DFT results

| formula | space group | system | functional | result |
|---|---|---|---|---|
| orthorhombic YSbTe | Pnma | (001) slab | r2SCAN+rVV10 | surface energy per unit area 0.8 J m-2 |
| rhombohedral CsK2Ag3As2 | R-3m | - | AMSET without the carriers' screening of phonons (r2SCAN's bands fitted to HSE06's, with spin-orbit coupling) | fraction of hole scattering due to polar phonons in the pure crystal at 600 K 96 %; AMSET peak σS² along the most favorable axis divided by σS² along the least favorable axis at equal p-type doping and 600 K 2.8; (S²σ)_max for hole doping along the highest-PF axis (AMSET, T = 600 K) 17.1 μW/(cm K²); AMSET-predicted p-type electrical conductivity at a carrier density of 10¹⁹ cm⁻³ and T = 600 K 14 S/cm; AMSET carrier mobility at a p-type doping level of 10¹⁹ cm⁻³ and T = 600 K 9 cm2/V·s |